DFT results

H-passivated Si(100)-2×1 surface made up of H–Si–Si–H dimers, band of the scissor of CH2 bonded to C and Si (one mode per cell) at the reacting site after the step Si-H* + Si(nPr)Cl3 → Si-Si(nPr)Cl2* + HCl, cell area 1.2 nm²
functional: PBEsol
remark: not checked against measurements; the product may have lower forms
IR intensity per cell with the field normal to the surface: 1.7 km/mol

amorphous SiO2 with a surface OH density of 4.1 nm⁻², band of the N-C stretch of CH2 bonded to C and N (mixed with the rock of CH3 bonded to C; C-C stretch of CH3 bonded to C; one mode per cell) at the reacting site after the step O-H* + Hf(NEtMe)4 → O-Hf(NEtMe)3* + HNEtMe, cell area 1.5 nm²
functional: rev-vdW-DF2
remark: not checked against measurements; one small patch, and a learned potential made the glass; the product may have lower forms
IR intensity per cell with the field normal to the surface: 11 km/mol

β-Si3N4(0001) with NH2 and NH coverages of 6.0 and 6.0 nm⁻², band of the rock of NH2 bonded to Hf and Si (mixed with the twist of NH2 bonded to Hf and Si; one mode per cell) at the reacting site after the step N-H* + Hf(OMe)4 → N-Hf(OMe)3* + MeOH, cell area 1.5 nm²
functional: r²SCAN+rVV10
remark: not checked against measurements; the product may have lower forms; less sure, as it couples to atoms that were held
IR intensity per cell with the field normal to the surface: 2.7 km/mol

clean α-Al2O3(0001) surface, band of the rock of CH3 bonded to Si (mixed with the antisymmetric Si-C stretch of CH3 bonded to Si; the 2nd highest in wavenumber of 3 such; 2 modes per cell) at the reacting site after the step SiMe3(NMe2) → SiMe3* + NMe2*, cell area 1.4 nm²
functional: PBEsol
remark: not checked against measurements; the product may have lower forms
IR intensity per cell with the field normal to the surface: 0.4 km/mol

hydroxyl-terminated monoclinic HfO2(-111) with 2.3 terminal and 2.3 bridged OH per nm², band of the O-H stretch of hydrogen-bonded OH bonded to two Hf (2 modes per cell) at the reacting site before the step O-H* + WF6 → O-WF5* + HF, cell area 1.3 nm²
functional: PBEsol
remark: not checked against measurements
IR intensity per cell with the field normal to the surface: 92 km/mol

Ge(100)-(2×1) with coadsorbed OH and H (one pair per dimer, all OH along one edge of the dimer row), band of the bend of GeH bonded to three Ge (6 modes per cell) at the reacting site after the step O-H* + HfCl4 → O-HfCl3* + HCl, cell area 1.3 nm²
functional: PBEsol
remark: not checked against measurements; the product may have lower forms; rough, from few k-points
sum of the two in-plane components of the infrared intensity per cell: 3000 km/mol